DFT results

1. SrClBr in R3̄m: HSE06 hybrid DFT computed energy band gap 5.88 eV